Task: estimate the r²SCAN with HSE06 band edges result for a Ho monovacancy in zircon-type AsHoO4 (remark: further charges may be stable).
Answer: zero-phonon line for electron capture in charge state -2 3.62 eV, Franck-Condon shift dFC for capture of an electron by a center of charge -2 1.41 eV, avg. phonon energy (e⁻ capture at q = -2) 60 meV, lower-bound Huang-Rhys factor for capture of an electron by the defect with charge -2 23.6, classical barrier for electron capture by multiphonon emission at a center of charge -2 0.86 eV and luminescence band maximum for radiative capture of an electron by the defect with charge -2 2.21 eV